We ran PBEsol-1/2 on LiNbO3-type LiTaO3 and found that its bandgap calculated with the PBEsol-1/2 method is 5.76 eV. In experiments on LiTaO3 (R3c), the band gap is 4.6 eV.
We ran PBEsol-1/2 on beta-Si3N4 and found that its bandgap calculated with the PBEsol-1/2 method is 6.37 eV. In experiments on Si3N4 (amorphous), the band gap is 5.0 eV (stoichiometric).